Computed values

compound, system, method, remark, "removal energy (at the easiest site found, with any ligands taken from the surface) [eV]"
"Si(100)-(2×1), with one H on each dimer atom, after replacing 6.8 H per nm² by Br", "removal of one surface atom as SiBr2(g), 1.18 nm² cell", HSE06//r2SCAN+rVV10, not checked against measurements; an upper bound, 5.05
"Br adsorbed on clean Cu(100), coverage 3.9 nm⁻²", "removal of one surface atom as CuBr(g), periodic surface cell, 1.01 nm² in area", RPBE//r2SCAN+rVV10, not checked against measurements; an upper bound, 2.88
"initially bare α-Al2O3(0001), after adsorbing 15.3 HCl per nm²", "removal of one surface atom as H2O(g), 1.37 nm² cell", rev-vdW-DF2//r2SCAN+rVV10, "not checked against measurements; a rebuilt layer, which a real surface needn't reach; an upper bound", 1.51
"initially bare Ni(111), after adsorbing 19.2 H per nm²", "removal of one surface atom as Ni(g), 0.62 nm² cell", RPBE//r2SCAN+rVV10, not checked against measurements; an upper bound; its electronic state is in doubt, 5.31
"initially bare NiAl(110), after adsorbing 26.0 H per nm²", "removal of one surface atom as Ni(g), 0.92 nm² cell", rev-vdW-DF2//r2SCAN+rVV10, "not checked against measurements; a rebuilt layer, which a real surface needn't reach; an upper bound", 5.49
"F-covered InP(110) at a coverage of 10.9 F atoms/nm², starting from the clean surface", "removal of one surface atom as PF3(g), periodic surface cell, 1.47 nm² in area", HSE06//r2SCAN+rVV10, "not checked against measurements; a rebuilt layer, which a real surface needn't reach; an upper bound", 1.47
"4H-SiC(0001), with one OH on each top Si atom", "removal of one surface atom as Si(g), periodic surface cell, 0.98 nm² in area", HSE06//r2SCAN+rVV10, not checked against measurements; an upper bound; on the hexagonally stacked one of this polytype's two terraces, 11.65
"restructured, hydroxylated h-La₂O₃(0001) surface bearing OH, after OH-to-Cl exchange at 5.0 sites per nm²", "removal of one surface atom as LaCl3(g), periodic surface cell, 1.20 nm² in area", RPBE//r2SCAN+rVV10, "not checked against measurements; a rebuilt layer, which a real surface needn't reach; an upper bound", 3.86
"initially bare W(110), after adsorbing 28.3 O per nm²", "removal of one surface atom as WO(g), 0.85 nm² cell", rev-vdW-DF2//r2SCAN+rVV10, "not checked against measurements; a rebuilt layer, which a real surface needn't reach; an upper bound", 10.31
H-passivated Si₀.₅Ge₀.₅(100)-2×1 (1 H/dimer atom) at an added O coverage of 0.8 atoms nm⁻², "removal of one surface atom as SiO(g), periodic surface cell, 1.23 nm² in area", rev-vdW-DF2//r2SCAN+rVV10, "not checked against measurements; a rebuilt layer, which a real surface needn't reach; an upper bound; one random arrangement of the alloy", 4.07
"initially bare Ge(100), with buckled dimers (p(2×2)), after adsorbing 6.3 HCl per nm²", "removal of one surface atom as GeCl4(g), 1.28 nm² cell", HSE06//r2SCAN+rVV10, "not checked against measurements; a rebuilt layer, which a real surface needn't reach; an upper bound", 1.66
"fluorine-terminated wurtzite ZnO(0001) with 5.6 F/nm² in bridging sites, after HF adsorption at 5.5 molecules/nm²", "removal of one surface atom as H2O(g), periodic surface cell, 1.08 nm² in area", RPBE//r2SCAN+rVV10, "not checked against measurements; a rebuilt layer, which a real surface needn't reach; an upper bound; the polar slab has an unscreened field", 1.73
"initially bare anatase TiO2(101), after replacing 5.2 O per nm² by 2 Cl each", "removal of one surface atom as TiCl4(g), 1.16 nm² cell", RPBE//r2SCAN+rVV10, not checked against measurements; an upper bound, -1.62
"α-cristobalite SiO2(101) with 4.9 single silanols per nm², after adsorbing 3.7 HF per nm²", "removal of one surface atom as H2O(g), 1.63 nm² cell", r2SCAN+rVV10, not checked against measurements; an upper bound, 0.80
"initially bare CoSi2(111), ending in a Si-Co-Si trilayer, after adsorbing 16.4 H per nm²", "removal of one surface atom as CoH(g), periodic surface cell, 1.10 nm² in area", r2SCAN+rVV10, not checked against measurements; an upper bound, 5.41
"initially bare Ru(0001), after adsorbing 15.9 Cl per nm²", "removal of one surface atom as RuCl4(g), 0.76 nm² cell", r2SCAN+rVV10, "not checked against measurements; a rebuilt layer, which a real surface needn't reach; an upper bound", 1.65